DFT results

Zn7Ga [I4/mmm, No. 139]; r2SCAN (remark: elastically unstable); D_calc: 7.45 g/cm³